Calculations on the aqueous cleavage of the B-O bond of B(OH)2-OPO(OH)2 (a cluster model of borophosphosilicate glass) by H3PO4 (3 further explicit waters, etchant at 1 mol/L, associative path) with ωB97M-V/C-PCM//B3LYP-D4 (remark: this method missed its lab check) yield a reactant-complex free energy at 25 °C, referenced to the free reactants of 6.5 kJ mol⁻¹, a free energy of activation from the separated reactants to the first transition state at 25 °C (B–O bond formation with 2 hydrogen transfers) of 11.1 kJ mol⁻¹, a relative free energy ΔG of the adduct IM1 at 25 °C (separated reactants taken as zero) of -14.3 kJ mol⁻¹, a free energy of the hydrogen-transfer transition state TS2 with respect to the isolated reactants at 25 °C of -7.6 kJ mol⁻¹, a second-intermediate free energy referenced to the free reactants (adduct, 25 °C) of -16.1 kJ mol⁻¹ and a Gibbs energy of the third activated complex (breaking of the B-O bond and transfer of H) minus that of the separated reactants at 25 °C of 11.2 kJ mol⁻¹.
Calculations on the point defect Re_Al in ScAl7N8 in Cm (an ordered alloy, on the 2a site with 4 N neighbours at a mean 1.91 Å) with DD-RSH-CAM yield a nearest-neighbor Re-N distance (charge state +1) of 1.94 Å, a Re off-site displacement, q = +1 of 0.36 Å, a nearest-neighbor Re-N distance (charge state 0) of 1.96 Å, a Re off-site displacement, q = 0 of 0.39 Å, a nearest-neighbor Re-N distance (charge state -1) of 1.93 Å and a Re off-site displacement, q = -1 of 0.42 Å.